a-SiO$_{2}$ with 4.1 OH/nm², reaction O-H* + O-SiH3* → (O)2SiH2* + H2 (later ligand exchange; following O-H* + SiH3(NiPr2) → O-SiH3* + HNiPr2; the grafted Si is bonded to one O of the surface), surface cell area 1.45 nm² | r2SCAN+rVV10 (remark: one patch of a glass that a learned potential made) | Bader atomic charge Q(Si) of the reacting atom in the transition-state structure: 3.03 e
(0001) surface of β-Si$_{3}$N$_{4}$ with 6.0 OH and 6.0 NH groups per square nanometre, reaction EtOH → OEt* + H* (by O-H scission, opening one of the surface's Si-N bonds; EtOH = ethanol), 1.50 nm² surface unit cell | r2SCAN+rVV10 (remark: the slab has a lower form) | Bader atomic charge of the Si atom taking part in the reaction, at the transition state: 3.24 e | Bader atomic charge of the N atom taking part in the reaction, at the transition state: -2.26 e | Bader atomic charge of the O atom taking part in the reaction, at the transition state: -1.32 e | Bader atomic charge of the H atom taking part in the reaction, at the transition state: 0.59 e